InGaZnO4 with an amorphous structure, O atom (bonded to 2 In and 1 Ga; 1.80 Å from the defect) at interstitial H (charge +1; as a hydroxyl; nearest metals In at 2.5 Å, In at 2.7 Å, In at 2.7 Å, Ga at 2.7 Å and Ga at 2.8 Å)
functional: r²SCAN
remark: such values missed their lab check; a learned potential made the glass
C_Q (e²qQ/h) of ¹⁷O: 3.09 MHz
asymmetry parameter η of the electric field gradient tensor: 0.29